{"formula": "amorphous Ga-Zn-O with Ga:Zn = 1:2", "case": "Zn atom (bonded to 4 O; 3.96 Å from the defect) at an O vacancy (charge +2; the missing O was bonded to 1 Ga and 3 Zn; nearest metals Ga at 2.1 Å, Zn at 2.3 Å, Zn at 2.4 Å, Zn at 2.5 Å and Zn at 3.2 Å)", "xc": "HSE06 on r2SCAN geometries", "remark": "such values missed their lab check; a learned potential made the glass", "quadrupole coupling C_Q of ⁶⁷Zn [MHz]": -13.0}
{"formula": "amorphous In-Zn-O with In:Zn = 1:3", "case": "Zn atom (bonded to 4 O; 3.98 Å from the defect) at interstitial H (charge -1; as H on metal; nearest metals Zn at 1.7 Å, Zn at 1.8 Å, Zn at 2.4 Å, Zn at 3.0 Å and Zn at 3.3 Å)", "xc": "HSE06 on r2SCAN geometries", "remark": "such values missed their lab check; a learned potential made the glass; it may ionize in a larger cell; usually not the lowest form at this charge", "quadrupole coupling C_Q of ⁶⁷Zn [MHz]": -26.0}
{"formula": "amorphous In-Ga-Zn oxide (In:Ga:Zn = 1:3:6)", "case": "Zn atom (bonded to 4 O; 3.22 Å from the defect) at an O vacancy holding two H (charge +2; as one H on metal and a hydroxyl; the missing O was bonded to 2 Ga and 1 Zn; nearest metals Ga at 1.8 Å, Ga at 1.9 Å, Zn at 2.6 Å, Zn at 3.2 Å and Ga at 3.4 Å)", "xc": "LAK on r2SCAN geometries", "remark": "such values missed their lab check; a learned potential made the glass", "quadrupole coupling C_Q of ⁶⁷Zn [MHz]": -27.5}
{"formula": "amorphous Ga-Zn-O with Ga:Zn = 5:1", "case": "Zn atom (bonded to 5 O at 1.95 to 2.33 Å), defect-free, quenched sample 4", "xc": "LAK on r2SCAN geometries", "remark": "such values missed their lab check; a learned potential made the glass; the sign means little, as η is near 1", "quadrupole coupling C_Q of ⁶⁷Zn [MHz]": -13.3}